TiSnTaS6 (P3m1) was studied in DFT (LDA) (remark: doubtful: it includes the strain energy of another functional's geometry), where its enthalpy of formation equals -1.01 eV/atom.

Sn4Ge5C (R3m) was studied in PET-MAD-S 1.6 (machine-learned potential), where its enthalpy of formation equals 0.41 eV/atom.

MoRu (R-3m) was studied in DFT-PBE (remark: doubtful: it includes the strain energy of another functional's geometry), where its enthalpy of formation equals 0.15 eV/atom.

Sn2Si3GeP8 (Pm) was studied in DFT-r2SCAN, where its enthalpy of formation equals 0.10 eV/atom.